Simulation summary

Task: estimate the rev-vdW-DF2 result for MoO(CH3)Cl3* + H* -> MoOCl3* + CH4* on Mo (321) (remark: this method missed its lab check; only an estimate, as no saddle converged; further bonds break past the saddle).
Answer: activation barrier with respect to the separately adsorbed reactants 0.88 eV

Task: estimate the optB88-vdW//rev-vdW-DF2 result for the reaction CH2C(N)CH2O* + O* → CH2C(N)CHO* + OH* on Cu(111) (remark: the same calculation in rev-vdW-DF2 missed its lab check).
Answer: activation barrier with respect to the separately adsorbed reactants 1.03 eV

Task: estimate the rev-vdW-DF2 result for the reaction Al(CH3)2ClF* + IrF5* → Ir(CH3)F5* + Al(CH3)ClF* on Al/Ir-terminated IrAl(110) (remark: this method missed its lab check; only an estimate, as no saddle converged).
Answer: activation barrier with respect to the separately adsorbed reactants 1.74 eV

Q: What does RPBE//rev-vdW-DF2 give for the step SiH4* + Cl* → SiH3* + HCl* on Rh(111) with a preadsorbed Cl coverage of 4.0 nm⁻² (1.01 nm² cell) (remark: an adsorbed state may be short-lived; it may split as it lands; the saddle has no imaginary mode on a rigid slab; a lower path, on which other bonds change too, may exist; DFT didn't follow the whole path)?
A: The activation barrier with respect to the separately adsorbed reactants is 0.17 eV.

Task: estimate the optB88-vdW//rev-vdW-DF2 result for the reaction Al(CH3CH(CH2)CH3)3Cl* + CoCl* → Al(CH3CH(CH2)CH3)2Cl* + Co(CH3CH(CH2)CH3)Cl* on Al/Co-terminated CoAl(110) (remark: the same calculation in rev-vdW-DF2 missed its lab check; the program warned about an electronic state; further bonds break past the saddle).
Answer: activation barrier with respect to the separately adsorbed reactants 0.96 eV

Task: estimate the r2SCAN+rVV10//rev-vdW-DF2 result for the reaction Ir(Me-amd)(CO)2* + O* → Ir(CO)2* + CH3NC(CH3)(O)NCH3* on Ir(111) (Me-amd: N,N'-dimethylacetamidinate) (remark: the same calculation in rev-vdW-DF2 missed its lab check; only an estimate, as no saddle converged; further bonds break past the saddle).
Answer: activation barrier with respect to the separately adsorbed reactants 1.51 eV

Task: estimate the optB88-vdW//rev-vdW-DF2 result for Me-amd* + N2H4* → HMe-amd* + NH2NH* on the Ru(0001) surface (HMe-amd: N,N'-dimethylacetamidine, Me-amd: N,N'-dimethylacetamidinate) (remark: the same calculation in rev-vdW-DF2 missed its lab check).
Answer: activation barrier with respect to the separately adsorbed reactants 0.57 eV

Q: What does optB88-vdW//rev-vdW-DF2 give for the reaction WO2Cl2* + SiH3* → WO2Cl* + SiH3Cl* on Si-terminated tetragonal WSi2(112) (remark: the same calculation in rev-vdW-DF2 missed its lab check)?
A: The activation barrier with respect to the separately adsorbed reactants is 1.16 eV.